{"formula": "C₃Ti₂V₂", "sg": "C2/m, no. 12", "xc": "r2SCAN", "Drude plasma frequency calculated with r2SCAN [eV]": 3.42, "line resistivity at 8 nm linewidth and 300 K (square cross-section, r2SCAN) [μΩ·cm]": 28.1, "ρph(77 K) from Ziman's formula with r2SCAN [μΩ·cm]": 0.98, "Drude relaxation time at 300 K [fs]": 21.6, "temperature coefficient of resistivity (TCR) due to electron-phonon scattering at 300 K, calculated with r2SCAN [% per K]": 0.493, "r2SCAN electrical resistivity anisotropy ratio (max/min)": 2.29}